Calculated properties

Compound & System & Method & Remark & Result \\
\hline
CrB-type nickel monoboride & J ⟂ [001] within the (110) surface plane, single crystal, Fuchs-Sondheimer-type diffuse surfaces with p = 0 & r2SCAN + a Boltzmann size-effect model & not checked against measurements; its bulk resistivity comes from a calculation that missed its lab check & electrical resistivity as a 5 nm thin film at 295 K 18.7 μΩ-cm; electrical resistivity as a 10 nm thin film at 295 K 14.5 μΩ-cm; electrical resistivity as a 20 nm thin film at 295 K 12.2 μΩ-cm \\
the reaction IrCp(CO)2* + O* → Ir(cyclo[CCHCHCHCH])(CO)2* + OH* on Ir(111) & - & optB88-vdW//rev-vdW-DF2 & this method puts whole depositions too far uphill & ΔE of reaction with adsorbates at infinite separation -0.04 eV \\